First-principles data

## OsSbTe [P21/c]
GGA-PBEsol results
remark: doubtful: two programs disagree under PBEsol
formation energy: -0.11 eV per atom

## CaAg2In [P63/mmc]
r²SCAN results
formation energy: -0.33 eV per atom

## Ba5Bi2O2 [C2/m]
r2SCAN+D3(BJ)-ATM results
formation energy: -1.88 eV per atom

## Cs2PbCl2Br2 [I4/mmm]
HSE results
formation energy: -1.70 eV per atom

## Mg3Y3ZnSi2 [P-62m]
TM results
remark: doubtful: it includes the strain energy of another functional's geometry
formation energy: -0.57 eV per atom

## ordered Cd0.75Zn0.25Se [I-42m]
PET-OMat-S (machine-learned potential) results
formation energy: -0.64 eV per atom

## BiInO3 [Pnma]
LDA results
remark: doubtful: it includes the strain energy of another functional's geometry
formation energy: -1.72 eV per atom

## Sr2Pd4As3 [I-4m2]
HSE results
remark: doubtful: it includes the strain energy of another functional's geometry
formation energy: -0.97 eV per atom

## Bi4Sb2S2Te7 [P1], sheet, 1 layer
r2SCAN+D3(BJ) results
remark: doubtful: it includes the strain energy of another functional's geometry
formation energy: -0.18 eV per atom

## TlIn7Te4 [Cm]
LDA results
remark: doubtful: it includes the strain energy of another functional's geometry
formation energy: -0.19 eV per atom

## NiCu4Al2 [Cm]
SevenNet-0 (machine-learned potential) results
formation energy: -0.24 eV per atom

## WNi3 [P63/mmc]
HSE results
remark: doubtful: it includes the strain energy of another functional's geometry
formation energy: 0.14 eV per atom